* Mn2FeAg2 in P4/nmm, no. 129: DFT (r2SCAN) mean atomic volume 15 Å³ per atom
* Ni5Pd3O12 in R3, no. 146, gap: HSE06, wavelength: 328, period: 90, width: 27, height: 135: r2SCAN+U with the gap of HSE06, with independent particles refractive index n of the film at 328 nm 3.32, k (film, λ = 328 nm) 1.89
* (10-11) AlHf4N3 surface in P63/mmc, no. 194: DFT (r2SCAN) specific surface energy 2.1 J m⁻²
* Pb4Cu2O5 in C2/c, no. 15: r2SCAN+U calculated energy band gap 1.5 eV